At the DFT (PBEsol) level, a (100) film of FeAs2 (about 10 Å thick, with Sb for the outermost As) shows an average nearest-neighbor distance of 2.343 Å, a z$_{max}$ − z$_{min}$ of the atomic positions of 10.44 Å and a distance from a substituent to the closest unsubstituted atom of the slab of 2.515 Å.
According to DFT (PBEsol), Mo$_2$WO$_9$ in P$\bar{3}$m1, #164 has a volume per atom of 13.6 Å^3/atom.
At the PW91 level, the (001) surface of Pd in Fm-3m (13.6 Å film) shows a calculated band gap of 0.00 eV. When bulk Pd (Fm-3m) is measured, the band gap is 0 eV (a metal, no gap).
According to rev-vdW-DF2, a neutral Mo-on-W antisite in WMoSe2Te2 in P-6m2 (24-atom cell) has a mean outward relaxation of the nearest neighbours around the defect of 0.001 Å and a largest displacement of a host atom of 0.008 Å.
At the DFT (PBE) level, MgZnO2 in P4/mmm shows a cell length a of 3.038 Å, a unit-cell parameter c of 4.287 Å, a density of 5.108 g/cm³, an average nearest-neighbor distance of 2.143 Å and a minimum atomic pair distance r$_{min}$ of 2.143 Å.
At the DFT (r2SCAN) level, GaAlNAs in R3m, #160 shows an E$_{form}$ of -0.37 eV per atom.
According to DFT (PBEsol), a (111) surface slab of NiAg$_3$ (about 9 Å thick, with Pt for the outermost Ag) has a work function of 5.65 eV.
According to DFT (PBE), MgScZr6Si8 in C2 has an E$_{form}$ of -0.79 eV per atom.
According to DFT (PBEsol), the rock-salt yttrium mononitride(110) surface (15.6 Å film) (remark: doubtful: it includes the strain energy of another functional's geometry) has a surface energy γ of 2.34 J/m^2.
According to DFT (r2SCAN), the F$_\text{C}$ defect (site 2 of 2) in TiMoCN in P3m1, #156 (1 in 8) has an average DOS within approximately ±0.4 eV of the Fermi level of 0.454 states/eV per atom.
According to DFT (PBE), the Li$_2$LuCl$_5$(100) surface in I4/m, #87 (8.1 Å film) has a VBM depth below vacuum of 7.49 eV.
According to DFT (PBEsol), the AuGaAl(110) surface in P4mm, #99 (12.9 Å film) has an average nearest-neighbor distance of 2.578 Å, a vertical distance between the film's topmost and bottommost nuclei of 11.08 Å and a minimum atomic pair distance r$_{min}$ of 2.487 Å.